We ran PBEsol on cubic W3CoGa2C (space group Fd-3m) and found that its bulk modulus K is 281 GPa.
We ran r²SCAN on cubic LiNiSn (space group F-43m) and found that its bulk modulus K is 73 GPa.
When hexagonal MnCo6B3 (space group P6_3mc) is calculated with r²SCAN, the bulk modulus K is 228 GPa.
When monoclinic La2ScGaO6 (space group P2_1/c) is calculated with r²SCAN, the bulk modulus K is 168 GPa.
We ran r²SCAN on hexagonal Re3TcC2 (space group P-6m2) and found that its bulk modulus K is 405 GPa.
We ran r2SCAN+rVV10 on orthorhombic SrCaHf2O6 (space group Pmn2_1) and found that its bulk modulus K is 171 GPa.
We ran r²SCAN on rhombohedral Be2Al3As3Te2 (space group R3m) and found that its bulk modulus K is 68 GPa.
When MgTe2O5 (space group Pbcn) is calculated with r²SCAN, the bulk modulus K is 65 GPa.